Simulation summary

r2SCAN+rVV10 and r2SCAN gives BaAg2SnSe2S2 (C2) an elastic constant (C46) of -0.8 GPa.

r2SCAN+U and HSE06 predicts that SrCr2SnO6 (R3) has an elastic constant (C11) of 319 GPa, an elastic constant (C12) of 136 GPa, an elastic constant (C13) of 103 GPa, an elastic constant (C33) of 237 GPa, an elastic constant (C44) of 91.2 GPa and an elastic constant (C14) of -2.5 GPa.